Calculated properties

Q: What does PET-OMat-S (machine-learned potential) give for K3Cd2Cl7 (potassium cadmium chloride) [I4/mmm]?
A: The C44 is 6.48 GPa, the Poisson's ratio (Voigt–Reuss–Hill average) is 0.325, the speed of sound (longitudinal, polycrystalline) is 3.613 km/s, the isotropic aggregate VS is 1.839 km/s and the θD from the mean sound velocity is 197.0 K.

Q: What does SevenNet-l3i5 (machine-learned potential) give for CoCuGaSb [Pmc21] (+2% biaxial strain in the (001) plane)?
A: The atomic volume is 16 A^3/atom.

Q: What does DFT (PBE) give for Li2MgCd [P63/mmc]?
A: The electronic DOS in a window of about ±0.2 eV centered on the Fermi energy is 0.465 states/eV per atom.

Measurements on Mg2GeO4 (spinel, Fd-3m) find an optical gap of 5.1 eV (film, spectroscopic ellipsometry).
Q: What does r2SCAN meta-GGA give for spinel Mg2GeO4?
A: The calculated Eg^dir is 4.048 eV.